Computed values

reaction Mo((CH3)3CN)2(N(CH3)2)2* + H* → Mo((CH3)3CN)2(N(CH3)2)* + HN(CH3)2* on Si-terminated tetragonal MoSi2(112)
functional: optB88-vdW//rev-vdW-DF2
remark: the same calculation in rev-vdW-DF2 missed its lab check; the barrier may be far too high, as the path may not begin at the reactant's lowest pose
reaction barrier referenced to the separately adsorbed reactants: 1.68 eV

alpha-aluminium oxide, interstitial W (W_i), charge +1, spin 1/2, about Ci symmetry, nucleus: Al with 6 O at 1.83 to 1.98 Å, 3.68 Å from the atom with the most spin, mean of 2 alike
functional: r2SCAN on HSE06 geometries
remark: the isotropic part lacks core polarization
isotropic ²⁷Al HFCC: 10.5 MHz
axial hyperfine coupling constant b of ²⁷Al with A∥ = a + 2b: 0.85 MHz

dissociation of adsorbed O2 into 2 O adatoms on Ir(111) at an acetylacetonate coverage of 1.9 nm⁻², 1.61 nm² cell, acac: acetylacetonate
functional: harmonic transition-state theory on rev-vdW-DF2
remark: this method missed its lab check on clean surfaces' barriers; the barrier may be too high, as the path starts above the reactants' lowest state
log10 of the reverse reaction rate per site in s⁻¹ at unit coverages and 300 °C: -7.9

the aqueous cleavage of the Si-O bond of Si(CH3)3-OSiH3 (a cluster model of a low-k organosilicate) by OH⁻, 3 further explicit waters, etchant at 1 mol/L, associative path
functional: ωB97M-V/C-PCM//B3LYP-D4
remark: this method missed its lab check; the change with temperature is unreliable
log10 of the Eyring rate constant per bond (s⁻¹) at 80 °C and 1 M etchant: 1.0

gaseous Mo(C2Me2)(CO)4⁺, doublet, cation of: (2-butyne)tetracarbonylmolybdenum
functional: ωB97X-D3(BJ)
shortest central atom–ligand distance d(Mo–C): 2.063 Å
longest center-to-ligand Mo–C distance: 2.095 Å
smallest angle subtended at molybdenum by two bonded carbon atoms: 87 °
largest ∠C–Mo–C: 171 °
smallest C-Mo-C2Me2 angle: 94 degrees
largest C-Mo-C2Me2 angle: 127 degrees

thermal ALD of Rh on Rh(111) from RhF6, then B2H6, doses: 10 Pa for 2 s then 100 Pa for 10 s, with 5 s purges
functional: a mean-field microkinetic model on r2SCAN+rVV10//rev-vdW-DF2 (worse than guessing on published processes)
remark: this model missed its lab check; saturation is unsure, as dense layers rebuild the surface; the slab's lower magnetic state isn't used; self-limited growth
net Rh atom uptake per ALD cycle at 300 °C: 13 atoms/nm²
net Rh atom uptake per ALD cycle at 400 °C: 13 atoms/nm²

gas-phase dissociative electron attachment e⁻ + ZnMe(CH2SiMe3) → Zn(CH2SiMe3)⁻ + CH3
functional: PBE0-D3(BJ)//ωB97X-D3(BJ)
remark: not checked against measurements
thermochemical threshold at 0 K: 2.01 eV

threefold-coordinated Si with a dangling bond and three Si neighbours near the interface of SiO2 with Si0.75Ge0.25(001) pseudomorphically strained to Si, 0.8 Å into the Si0.75Ge0.25 from interface 2, total charge 0, reaction: Si• + H2O → Si-OH + H
functional: LC-ωPBE + transition-state theory with a kT/h prefactor
remark: one path at one site in one model; the bonds that change differ from those named; the released atom ends up bonded, not free; the reactants have a lower arrangement; not checked against measurements
log10 of the ZPE-corrected forward rate constant in s⁻¹ at 125 °C: 4.0
log10 of the ZPE-corrected forward rate constant in s⁻¹ at 400 °C: 7.9

Ta(NH3)Cl3* isomerization to Ta(HCl)(NH2)Cl2* on ε-TaN(10-11) (N termination)
functional: RPBE//rev-vdW-DF2
remark: this method puts whole depositions too far uphill
energy of reaction with all species adsorbed separately: 1.27 eV

baddeleyite-type hafnium dioxide, O vacancy adjacent to an Y-for-Hf substitution (V_O–Y_Hf), charge 0, spin 1/2, on the O site with 3 Hf at a mean 2.08 Å, about C1 symmetry, nucleus: O with 3 Hf at 2.10 to 2.26 Å and 1 Y at 2.29 Å, 4.5 Å from the atom with the most spin
functional: HSE06
principal component of A(¹⁷O) with the smallest absolute value: -4.30 MHz
oxygen-17 hyperfine interaction tensor eigenvalue with the middle absolute value: -4.47 MHz
largest-magnitude principal value of the ¹⁷O hyperfine tensor: -13.9 MHz
core-polarisation term of the isotropic ¹⁷O HFCC: 1.96 MHz

amorphous InGaZnO4, reaction In-O + H2O → In-OH + H-O of one molecule with one In-O bond, mean over 3 typical bonds
functional: PBE0-D3(BJ) on r2SCAN+rVV10 geometries
remark: barely checked against measurements; a learned potential made the glass; probably about 0.2 eV too low, to judge by coupled cluster on molecules; the search is unsure in glasses with a metal; at some sites the attacked bond doesn't fully break; a higher saddle may lie on the way; at some sites a higher saddle may lie on the way
ΔE‡ (relative to the separated gas molecule and glass): 1.31 eV

wurtzite GaN alloyed with Ca and Hf at 8.33% and 8.33% of the cation sites, respectively, (0001) film, biaxial strain ε = -2%, one quasi-random cation arrangement in a Ga40Ca4Hf4N48 cell
functional: r²SCAN
remark: not checked against measurements
longitudinal sound velocity v33^D: 7.30 km s⁻¹